Relaxed structures from a DFT study of Cl2 adsorbed on a free monolayer of WS2

They can include metastable forms and reference structures, such as a clean host or a free molecule. Learned potentials proposed many of the starting structures, and made any amorphous part.

A slab (Cl2S32W16), relaxed in r2SCAN+rVV10 with the first atom held:
50
Lattice="12.6823 0 0 -6.3411 10.9832 0 0 0 20" pbc="T T F"
S 1.585 0.915 5
S 4.758 0.916 5.001
S 7.931 0.915 5
S 11.099 0.916 5.003
S 0.002 3.662 5.003
S 3.172 3.664 5
S 6.344 3.664 5
S 9.514 3.662 5.003
S -1.583 6.407 5.003
S 1.588 6.408 5.003
S 4.758 6.408 5.003
S 7.929 6.408 5.003
S -3.17 9.151 5
S 0.004 9.152 5
S 3.173 9.153 5.003
S 6.343 9.153 5.003
W 0.002 1.831 6.565
W 3.167 1.834 6.561
W 6.349 1.834 6.561
W 9.514 1.831 6.565
W -1.583 4.577 6.566
W 1.588 4.577 6.565
W 4.758 4.577 6.565
W 7.929 4.577 6.565
W -3.169 7.323 6.565
W 0.003 7.323 6.565
W 3.173 7.323 6.566
W 6.344 7.323 6.566
W -4.753 10.069 6.564
W -1.583 10.062 6.561
W 1.587 10.069 6.564
W 4.758 10.069 6.566
S 1.587 0.916 8.127
S 4.758 0.916 8.103
S 7.929 0.916 8.128
S 11.099 0.916 8.128
S 0.002 3.662 8.128
S 3.173 3.662 8.127
S 6.343 3.662 8.127
S 9.514 3.662 8.128
S -1.583 6.408 8.128
S 1.587 6.408 8.128
S 4.758 6.407 8.128
S 7.929 6.408 8.128
S -3.168 9.154 8.128
S 0.002 9.153 8.127
S 3.172 9.154 8.128
S 6.344 9.154 8.128
Cl 4.85 0.603 10.902
Cl 4.939 0.304 12.91

A slab (Cl2S32W16), relaxed in r2SCAN+rVV10 with the first atom held:
50
Lattice="12.6823 0 0 -6.3411 10.9832 0 0 0 20" pbc="T T F"
S 1.585 0.915 5
S 4.758 0.914 5
S 7.926 0.915 5.003
S 11.094 0.914 4.999
S -0.001 3.663 5
S 3.171 3.663 5
S 6.341 3.661 5.003
S 9.511 3.661 5.003
S -1.586 6.407 5.003
S 1.585 6.407 5.003
S 4.755 6.407 5.003
S 7.926 6.406 5.003
S -3.169 9.15 5
S 0 9.152 5.003
S 3.17 9.152 5.003
S 6.339 9.15 4.999
W -0.006 1.833 6.56
W 3.176 1.833 6.56
W 6.341 1.83 6.565
W 9.511 1.829 6.565
W -1.585 4.576 6.565
W 1.585 4.575 6.564
W 4.755 4.576 6.565
W 7.926 4.576 6.565
W -3.17 7.322 6.565
W 0 7.322 6.565
W 3.171 7.322 6.565
W 6.34 7.322 6.565
W -4.756 10.061 6.559
W -1.586 10.068 6.564
W 1.585 10.068 6.565
W 4.756 10.068 6.564
S 1.585 0.915 8.1
S 4.755 0.915 8.127
S 7.926 0.915 8.128
S 11.097 0.915 8.127
S 0 3.66 8.127
S 3.17 3.66 8.127
S 6.341 3.66 8.127
S 9.512 3.66 8.127
S -1.586 6.407 8.128
S 1.585 6.406 8.127
S 4.756 6.407 8.128
S 7.926 6.407 8.127
S -3.171 9.153 8.127
S -0.001 9.153 8.127
S 3.171 9.153 8.127
S 6.341 9.153 8.127
Cl 1.513 0.836 10.904
Cl 1.447 0.762 12.934

A slab (Cl2S32W16), relaxed in r2SCAN+rVV10 with the first atom held:
50
Lattice="12.6823 0 0 -6.3411 10.9832 0 0 0 20" pbc="T T F"
S 1.585 0.915 5
S 4.755 0.915 4.997
S 7.927 0.915 4.997
S 11.097 0.916 4.998
S 0 3.66 4.997
S 3.172 3.66 4.997
S 6.342 3.661 4.997
S 9.512 3.66 4.998
S -1.586 6.406 4.998
S 1.586 6.408 4.996
S 4.757 6.407 4.997
S 7.927 6.407 4.998
S -3.171 9.152 4.999
S -0.001 9.152 4.997
S 3.171 9.152 4.997
S 6.342 9.153 4.998
W 0 1.831 6.561
W 3.171 1.83 6.561
W 6.34 1.83 6.559
W 9.512 1.83 6.562
W -1.585 4.576 6.56
W 1.587 4.577 6.558
W 4.757 4.576 6.559
W 7.927 4.576 6.559
W -3.17 7.322 6.561
W 0 7.321 6.56
W 3.171 7.322 6.559
W 6.342 7.322 6.56
W -4.756 10.068 6.562
W -1.585 10.067 6.56
W 1.585 10.067 6.558
W 4.756 10.068 6.559
S 1.585 0.916 8.124
S 4.756 0.915 8.122
S 7.924 0.913 8.12
S 11.098 0.913 8.122
S 0.004 3.663 8.12
S 3.171 3.662 8.122
S 6.342 3.66 8.122
S 9.511 3.662 8.122
S -1.585 6.406 8.123
S 1.586 6.406 8.121
S 4.756 6.407 8.122
S 7.926 6.406 8.123
S -3.17 9.152 8.123
S 0.001 9.152 8.122
S 3.171 9.153 8.122
S 6.341 9.152 8.123
Cl 9.464 1.752 11.281
Cl -1.503 2.763 11.322

A slab (Cl2S32W16), relaxed in r2SCAN+rVV10 with the first atom held:
50
Lattice="12.6823 0 0 -6.3411 10.9832 0 0 0 20" pbc="T T F"
S 1.585 0.915 5
S 4.756 0.914 5.005
S 7.926 0.914 5.007
S 11.094 0.914 5.004
S -0.001 3.662 5.005
S 3.17 3.661 5.005
S 6.341 3.66 5.006
S 9.511 3.66 5.007
S -1.586 6.406 5.007
S 1.585 6.406 5.007
S 4.755 6.406 5.006
S 7.926 6.405 5.006
S -3.169 9.15 5.004
S 0 9.151 5.007
S 3.169 9.151 5.007
S 6.339 9.15 5.003
W -0.001 1.83 6.563
W 3.17 1.829 6.566
W 6.34 1.829 6.568
W 9.511 1.829 6.568
W -1.586 4.575 6.569
W 1.585 4.575 6.569
W 4.755 4.575 6.568
W 7.926 4.575 6.569
W -3.171 7.321 6.568
W -0.001 7.321 6.57
W 3.17 7.321 6.569
W 6.34 7.321 6.568
W -4.757 10.066 6.562
W -1.586 10.067 6.568
W 1.585 10.067 6.569
W 4.755 10.067 6.567
S 1.582 0.912 8.119
S 4.754 0.915 8.13
S 7.926 0.915 8.131
S 11.098 0.915 8.13
S 0 3.658 8.13
S 3.17 3.658 8.131
S 6.34 3.66 8.131
S 9.511 3.66 8.131
S -1.587 6.406 8.131
S 1.585 6.405 8.132
S 4.755 6.405 8.131
S 7.926 6.406 8.131
S -3.173 9.154 8.13
S -0.002 9.152 8.131
S 3.171 9.152 8.131
S 6.342 9.153 8.129
Cl 1.547 2.125 11.429
Cl 2.598 0.434 11.477
